Simulation summary

formula	space group	case	method	remark	result
CdCuS2	P3m1, trigonal	-	PBE+D3(BJ)	-	mean atomic volume 20.9 Å³ per atom
ZrTi6N7	C2/m, monoclinic	-	SevenNet-l3i5 (machine-learned potential)	-	lowest zone-center optical phonon frequency (negative if imaginary) 141.6 1/cm
InGa3O6	Cm	at 9 GPa	GFN1-xTB (tight binding)	-	mean atomic volume 10.8 Å³ per atom
Si5Ge7N16	P1, triclinic	-	PET-OMAD-S (machine-learned potential)	-	enthalpy of formation -0.64 eV/atom
Li2NbOsS6	R-3, rhombohedral	-	MACE-MPA-0 (machine-learned potential)	without LO-TO splitting	maximum zone-center phonon frequency (no LO-TO splitting) 390 1/cm
Ce2SbBi	R-3m, rhombohedral	-	PET-OMat-S (machine-learned potential)	-	mean atomic volume 35.1 Å³ per atom
WCrSb2	P-6m2	-	PBE	not the ground state	density ρ 10.12 g/cm3; mean nearest-neighbour (NN) spacing 2.754 angstrom; a-axis length 3.453 angstrom; lattice constant c 7.620 angstrom; ⟨dNN⟩ (Cr site, 6-fold coordination) 2.751 angstrom
Mo3InSe3	P6_3/m, hexagonal	-	LDA	-	lowest zone-center optical phonon frequency (negative if imaginary) 41.17 1/cm
OsSnO	Pmn2_1, orthorhombic	(001) in-plane biaxial strain of +1.2%	PBEsol	-	maximum first-shell bond length around oxygen 2.241 angstrom
VNbO4	Cmmm, orthorhombic	constrained to the TaNbO4 lattice	PBE	-	density of states within about 0.2 eV of the Fermi energy 0.494 states/eV per atom; spin polarization around the Fermi energy 77.87 %; largest single-site spin moment (m_max) 1.559 μ_B
GeBi2Te4	-	sheet, +1% biaxial strain in its plane	HSE06@PBE	-	CBM depth below vacuum 4.12 eV
CdZnSe2	R3m, rhombohedral	(0001) in-plane biaxial strain of +1%	PBEsol	-	εzz (z normal to the (0001) plane) -0.739 %